Bi1 Sb3 Te6 in Cm, #8, Bi self-interstitial (Bi_{i}), in the growth that favours it most; r2SCAN+rVV10 with HSE06 band edges (remark: further charges may be stable); formation energy with Fermi level in mid gap 1.93 eV
Ho1 K3 O8 P2 in P21/m, #11, (100) surface, a half-occupied layer of K termination above O, from the bulk band edges; r2SCAN (remark: 4f levels left out); electron affinity -1.44 eV
Al4 In3 Sr11 in Fm-3m, #225, (111) surface, Al termination above 3 Sr; r2SCAN; work function 2.94 eV
Al2 Mn1 Te4 in I-42m, #121, (101) surface, Te termination above Al, from the bulk band edges; HSE06; electron affinity 4.10 eV